Calculated properties

Task: estimate the N12-SX result for CaNb2S6 [C2/m] (ε_[100] = -3%, uniaxial).
Answer: theoretical minimum direct band gap 1.930 eV

Task: estimate the GW (G0W0 from r2SCAN) result for Bi3SbSe2Te4 [Pm] (+1% biaxial strain in the (010) plane).
Answer: theoretical minimum direct band gap 0.644 eV

Q: What does optB88-vdW give for Pb3BeS4 [P4/mmm]?
A: The theoretical minimum direct band gap is 0.298 eV.

Q: What does HSE06 give for In2MoO6 [I-42m]?
A: The theoretical minimum direct band gap is 4.020 eV, the G_VRH is 49.88 GPa, the VRH Young's modulus is 134.9 GPa, the elastic stiffness constant C11 is 191.4 GPa, the elastic stiffness constant C12 is 145.9 GPa and the elastic stiffness constant C13 is 112.3 GPa.

Task: estimate the HSE06 result for Ba2Sc2O5 [C2/m].
Answer: theoretical minimum direct band gap 5.421 eV and 50th-percentile optical transition energy 9.738 eV

Task: estimate the HSE06 result for C3Si3N8 [P-6].
Answer: theoretical minimum direct band gap 4.003 eV

Task: estimate the HSE06 result for AgIn2F7 [R-3m] ([0001] axis strained by -2.25%, remaining dimensions unchanged).
Answer: theoretical minimum direct band gap 2.695 eV, strain energy per atom 3.658 meV per atom and tension-positive uniaxial stress -3.241 GPa

Task: estimate the rVV10 result for C16H10ZnN4O2 [P-1].
Answer: theoretical minimum direct band gap 2.402 eV